Computed values

formula  symmetry  functional  remark  formation energy referenced to the P63mc phases of SiGe and SnGe [meV atom⁻¹]
SnSi₂Ge₃  Cmc2₁  PW91  doubtful: it includes the strain energy of another functional's geometry  10.52